Computed values

compound & case & method & remark & adsorption free energy in the harmonic approximation at 200 °C and 10 Pa [eV] & adsorption free energy in the harmonic approximation at 300 °C and 10 Pa [eV] & adsorption free energy in the harmonic approximation at 400 °C and 10 Pa [eV] \\
\hline
PH$_3$ adsorbed on Si-terminated PtSi(011) (axes b < a < c) & - & rev-vdW-DF2 & this method missed its lab check on binding energies & 0.38 & 0.61 & 0.83 \\
CH$_2$NH_ads on ruthenium (10$\bar{1}$5) & - & rev-vdW-DF2 & this method missed its lab check on binding energies & -1.05 & -0.79 & -0.53 \\
SiCl$_3$I on the Ni/Si-terminated (111) surface of NiSi & - & r2SCAN+rVV10//rev-vdW-DF2 & the same calculation in rev-vdW-DF2 missed its lab check on binding energies & 0.67 & 0.92 & 1.17 \\
SiH$_3$N(C(CH$_3$)(NCH(CH$_3$)$_2$))(CH(CH$_3$)$_2$) on the Co/Si-terminated CoSi$_2$(110) surface & - & optB88-vdW//rev-vdW-DF2 & the same calculation in rev-vdW-DF2 missed its lab check on binding energies; some starts fell apart, so it may be short-lived & 0.50 & 0.78 & 1.07 \\
SiH$_4$(ads) on Mo$_5$Si$_3$(110) with Si termination & - & RPBE//rev-vdW-DF2 & the same calculation in rev-vdW-DF2 missed its lab check on binding energies; some starts fell apart, so it may be short-lived & 0.62 & 0.85 & 1.08 \\
MoOBr$_3$_ads on molybdenum (110) & - & r2SCAN+rVV10//rev-vdW-DF2 & the same calculation in rev-vdW-DF2 missed its lab check on binding energies & -4.89 & -4.59 & -4.28 \\
Al(CH$_3$CH(CH$_2$)CH$_3$)F$_2$ adsorbed on Al-terminated RuAl(100) & - & RPBE//rev-vdW-DF2 & the same calculation in rev-vdW-DF2 missed its lab check on binding energies & -0.19 & 0.10 & 0.39 \\
tmeda adsorbed on Ni-terminated δ-Ni2Si(100) (axes b < a < c) & tmeda: tetramethylethylenediamine & optB88-vdW//rev-vdW-DF2 & the same calculation in rev-vdW-DF2 missed its lab check on binding energies & -0.97 & -0.66 & -0.36 \\
WOI$_3$_ads on tungsten (110) & - & optB88-vdW//rev-vdW-DF2 & the same calculation in rev-vdW-DF2 missed its lab check on binding energies; some starts fell apart, so it may be short-lived & -4.41 & -4.10 & -3.78 \\
AlF$_3$_ads on rhodium (211) & - & r2SCAN+rVV10//rev-vdW-DF2 & the same calculation in rev-vdW-DF2 missed its lab check on binding energies; the slab's lower magnetic state isn't used & -1.04 & -0.80 & -0.57 \\
Al(CH$_3$)$_2$Cl on the Al/Ir-terminated (110) surface of IrAl & - & rev-vdW-DF2 & this method missed its lab check on binding energies & -0.49 & -0.20 & 0.08 \\
SiBr3I adsorbed on Si-terminated hexagonal MoSi2(10-11) & - & rev-vdW-DF2 & this method missed its lab check on binding energies & 0.74 & 1.00 & 1.27 \\
Ni(Me-amd)2 adsorbed on Si-terminated NiSi2(111) & Me-amd: N,N'-dimethylacetamidinate & r2SCAN+rVV10//rev-vdW-DF2 & the same calculation in rev-vdW-DF2 missed its lab check on binding energies & -2.54 & -2.19 & -1.85 \\
CH$_4$ adsorbed on C49 TiSi$_2$(021) with Si termination (a < c < b setting) & - & rev-vdW-DF2 & this method missed its lab check on binding energies & 0.68 & 0.83 & 0.98 \\
HCHO adsorbed on Al/Sc-terminated Al3Sc(111) & - & rev-vdW-DF2 & this method missed its lab check on binding energies & -0.89 & -0.63 & -0.37 \\
c-CH(CH$_2$CH$_3$)CH$_2$CH$_2$CH$_2$CH$_2$ on NiAl(110) with mixed Al/Ni termination & - & r2SCAN+rVV10//rev-vdW-DF2 & the same calculation in rev-vdW-DF2 missed its lab check on binding energies & 0.64 & 0.89 & 1.14 \\
cyclo[C(CH3)(SiH3)CHCHCHCH] adsorbed on Sc/Si-terminated ScSi(010) (axes c < a < b) & - & RPBE//rev-vdW-DF2 & the same calculation in rev-vdW-DF2 missed its lab check on binding energies; the program warned about an electronic state & 0.61 & 0.91 & 1.20 \\
N$_2$ adsorbate on an ε-TaN(10$\bar{1}$1) slab with N termination & - & rev-vdW-DF2 & this method missed its lab check on binding energies & -0.59 & -0.34 & -0.09 \\
N$_2$H$_4$(ads) on Ir(211) & - & r2SCAN+rVV10//rev-vdW-DF2 & the same calculation in rev-vdW-DF2 missed its lab check on binding energies & -1.04 & -0.79 & -0.53 \\
cyclo[CH2CH2CH2CHCH] adsorbed on Si-terminated Mo3Si(110) & - & r2SCAN+rVV10//rev-vdW-DF2 & the same calculation in rev-vdW-DF2 missed its lab check on binding energies & 0.45 & 0.73 & 1.01 \\
TiI₃ adsorbed on the (110) facet of Al₃Ti with Al as the terminating layer & - & optB88-vdW//rev-vdW-DF2 & the same calculation in rev-vdW-DF2 missed its lab check on binding energies & -1.55 & -1.27 & -1.00 \\
CoCp(CO)2 adsorbed on Al/Co-terminated CoAl(110) & - & rev-vdW-DF2 & this method missed its lab check on binding energies; the program warned about an electronic state & -1.46 & -1.17 & -0.88 \\
SiCl$_3$CH$_2$CHCH$_2$ adsorbed on Si-terminated IrSi(011) (axes b < a < c) & - & r2SCAN+rVV10//rev-vdW-DF2 & the same calculation in rev-vdW-DF2 missed its lab check on binding energies & -0.09 & 0.22 & 0.52 \\
SiBr$_2$I$_2$ bound to the Si-terminated (210) face of TiSi (unit cell with b < c < a) & - & r2SCAN+rVV10//rev-vdW-DF2 & the same calculation in rev-vdW-DF2 missed its lab check on binding energies; an adsorbate has partly split; some starts fell apart, so it may be short-lived & -0.71 & -0.45 & -0.18 \\